Calculated properties

[rev-vdW-DF2 on r2SCAN+rVV10 geometries] one W atom on free-standing pristine monolayer 1H-MoS2, at 2% biaxial tension (remark: the same calculation in r2SCAN+rVV10 missed its lab check; a lower state that displaces an atom of the sheet isn't counted): depth of the deepest binding site below the free-atom energy (positive if bound) = 4.64 eV